formula	space group	theory	result	expt.
Sr2Pb(PO4)2	R-3m	r²SCAN+rVV10	density 5.73 g/cm³; energy above competing phases 3 meV/atom; cohesive energy 5.69 eV/atom	-
GeAs	C2/m	r2SCAN	density 4.92 g/cm³; energy above competing phases -13 meV/atom; cohesive energy 3.44 eV/atom	density 5.37 g/cm³ (SiAs type, directly measured density)
HoNiSi	Pnma	r2SCAN	density 8.38 g/cm³; energy above competing phases -26 meV/atom; states at Fermi level 0.54 per eV per atom	-
cubic elpasolite Cs$_{2}$LiLaBr$_{6}$	-	r²SCAN+rVV10	density 4.22 g/cm³; energy above competing phases 14 meV/atom; cohesive energy 3.74 eV/atom	Cs2LiLaBr6 (elpasolite, Fm-3m): density 4.2 g/cm³ (single crystal, Ce-doped)
CsCl-type HfN	-	r2SCAN	density 14.49 g/cm³; energy above competing phases 1061 meV/atom; cohesive energy 6.43 eV/atom; states at Fermi level 0.48 per eV per atom	HfN (Fm-3m): density 13.7 g/cm³; HfN (NaCl type, Fm-3m): cohesive energy 8.03 eV per atom
LaNi$_{2}$Al$_{3}$	Cmcm	r2SCAN	density 5.54 g/cm³; energy above competing phases -22 meV/atom; cohesive energy 4.66 eV/atom; states at Fermi level 0.42 per eV per atom	-
CuFe$_{2}$S$_{3}$	Imm2	r2SCAN	density 4.11 g/cm³; energy above competing phases 23 meV/atom; cohesive energy 4.20 eV/atom; states at Fermi level 0.23 per eV per atom	CuFe2S3 (cubanite, Pnma): density 4.076 g/cm³ (298 K, calculated from X-ray cell)
Cs$_{2}$GeClF$_{5}$	I4mm	r²SCAN+rVV10	density 4.17 g/cm³; energy above competing phases 19 meV/atom; cohesive energy 4.09 eV/atom	-
MnC₂O₅	Fdd2, No. 43	PBE	density 1.55 g/cm³; energy above competing phases 126 meV/atom; cohesive energy 5.68 eV/atom	-
Tl$_{3}$AsI$_{6}$	Fm$\bar{3}$m	r²SCAN+rVV10	density 5.68 g/cm³; energy above competing phases 128 meV/atom; cohesive energy 2.27 eV/atom	-
PrZn$_{2}$	Fd$\bar{3}$m	PBE	density 7.18 g/cm³; energy above competing phases 46 meV/atom; states at Fermi level 0.48 per eV per atom	-
Fr$_{2}$FeF$_{7}$	I4/mmm	r²SCAN+U	density 5.54 g/cm³; energy above competing phases 50 meV/atom	-
BeSiF$_{6}$	R$\bar{3}$	r2SCAN	density 3.43 g/cm³; energy above competing phases 101 meV/atom; cohesive energy 5.04 eV/atom	-
MgHf	Pm-3m	r2SCAN	density 8.01 g/cm³; energy above competing phases 207 meV/atom; cohesive energy 3.83 eV/atom; states at Fermi level 0.56 per eV per atom	-
TbThN$_{2}$F	P3m1	r2SCAN	density 9.49 g/cm³	-
Ba$_{3}$Ho$_{4}$O$_{9}$	R3	r2SCAN	density 7.52 g/cm³; energy above competing phases 4 meV/atom	-
Mo$_{2}$Be$_{3}$Si	P6$_{3}$/mmc	r2SCAN	density 6.28 g/cm³; energy above competing phases -25 meV/atom; cohesive energy 4.95 eV/atom; states at Fermi level 0.29 per eV per atom	-
NaAgBr2	R-3m	r2SCAN	density 4.78 g/cm³; energy above competing phases 11 meV/atom; cohesive energy 2.77 eV/atom	-
Cs$_{2}$Ni$_{3}$S$_{2}$	R$\bar{3}$m	r2SCAN	density 4.20 g/cm³; energy above competing phases 187 meV/atom; cohesive energy 3.58 eV/atom; states at Fermi level 0.34 per eV per atom	-
CrSbF8	C2221	r²SCAN+U	density 3.79 g/cm³; energy above competing phases 0 meV/atom	-
CsVTcO$_{5}$	P2$_{1}$/m	r²SCAN+U	density 4.96 g/cm³; energy above competing phases 64 meV/atom	-
ThCo$_{2}$Ge$_{2}$	I4/mmm	r2SCAN	density 9.86 g/cm³; cohesive energy 5.20 eV/atom; states at Fermi level 0.509 per eV per atom	-
Tb$_{2}$O$_{2}$BrCl	P4/nmm	rev-vdW-DF2	density 6.95 g/cm³; energy above competing phases -7 meV/atom	-
ReMnSi	Pnma	r2SCAN	density 11.56 g/cm³; cohesive energy 5.35 eV/atom; states at Fermi level 0.504 per eV per atom	-
Th$_{3}$Pt$_{3}$Sb$_{4}$	I$\bar{4}$3d	r2SCAN	density 11.99 g/cm³; energy above competing phases -219 meV/atom; cohesive energy 5.78 eV/atom	-
LiYZrO$_{4}$	P2/c	r2SCAN	density 4.35 g/cm³; energy above competing phases 32 meV/atom; cohesive energy 6.69 eV/atom	-
Tl2CuPS4	C2	r2SCAN	density 5.30 g/cm³; energy above competing phases 60 meV/atom; cohesive energy 3.32 eV/atom	-
DyB₃O₆	No. 15	r²SCAN+rVV10	density 4.89 g/cm³; energy above competing phases 80 meV/atom	-
Li$_{6}$Mn$_{3}$Sn$_{5}$O$_{16}$	P1	r²SCAN+U	density 5.30 g/cm³; energy above competing phases 41 meV/atom	-
La$_{2}$CrO$_{2}$I$_{4}$	P2$_{1}$/m	r²SCAN+U	density 5.18 g/cm³; energy above competing phases 9 meV/atom	-
Lu$_{2}$TiO$_{5}$	C2/m	r2SCAN	density 8.04 g/cm³	-
BaCrTeO$_{6}$	Cc	r²SCAN+U	density 5.16 g/cm³; energy above competing phases 20 meV/atom	-